SnPd9Mg2 (space group #107) by r²SCAN -> average QTAIM charge of Mg 1.62 e, average QTAIM charge of Pd -0.46 e, average QTAIM charge of Sn 0.89 e
Ag2NaBr2Cl (space group #36) by r2SCAN+rVV10 -> average QTAIM charge of Na 0.87 e, average QTAIM charge of Ag 0.51 e, average QTAIM charge of Br -0.58 e, average QTAIM charge of Cl -0.73 e
Sr3Pd4Sb4 (space group Immm) by r2SCAN+rVV10 -> average QTAIM charge of Sr 1.43 e, average QTAIM charge of Pd -0.71 e, average QTAIM charge of Sb -0.36 e
SmRh2Ge2 (space group I4/mmm) by r²SCAN -> average QTAIM charge of Sm 1.62 e, average QTAIM charge of Rh -0.66 e, average QTAIM charge of Ge -0.15 e
GaCs3Te3 (space group #12) by r2SCAN+rVV10 -> average QTAIM charge of Cs 0.76 e, average QTAIM charge of Ga 0.70 e, average QTAIM charge of Te -1.00 e
Ga5Ag6Mg (space group #12) by r²SCAN -> average QTAIM charge of Mg 1.57 e, average QTAIM charge of Ag -0.26 e, average QTAIM charge of Ga 0.00 e
Zr4BiN2S (space group #187) by r²SCAN -> average QTAIM charge of Bi -1.04 e, average QTAIM charge of Zr 1.61 e, average QTAIM charge of N -1.98 e, average QTAIM charge of S -1.44 e
NbLi4KO5 (space group #2) by r²SCAN -> average QTAIM charge of K 0.84 e, average QTAIM charge of Li 0.88 e, average QTAIM charge of Nb 2.78 e, average QTAIM charge of O -1.43 e